First-principles data

HSE06 gives an As vacancy near the Al2O3/Ga-terminated GaAs(001) interface (interface 1 (Al2O3 on the upper cation-terminated (001) face of GaAs), 4.7 Å into GaAs, bonded to 4 Ga) (remark: one site in one model; a metastable level; a nearby site is lower; a lower state of another sort isn't counted; this method missed its lab check) a vertical level above valence band of GaAs (charge +3 to +2) of 0.43 eV, a relaxation energy after the vertical transition (charge +3 to +2) of 0.35 eV, a vertical level above valence band of GaAs (charge +2 to +3) of -0.52 eV, a relaxation energy after the vertical transition (charge +2 to +3) of 0.59 eV and a mass-weighted displacement ΔQ between the charge states (+3/+2) of 5.4 amu^½ Å.
HSE06 predicts that interstitial H near the HfO2/GaAs(110) interface (0.0 Å into the GaAs from interface 2, the lower (110) face of GaAs against HfO2, bonded to 1 H at charge +1, bonded to 1 Hf at charge -1) (remark: one site in one model; one charge is only metastable; the defect moves or rebonds away from this site; this method missed its lab check) has a vertical level above valence band of GaAs (charge 0 to +1) of 0.56 eV, a relaxation energy after the vertical transition (charge 0 to +1) of 0.71 eV and a mass-weighted displacement ΔQ between the charge states (+1/0) of 6.1 amu^½ Å.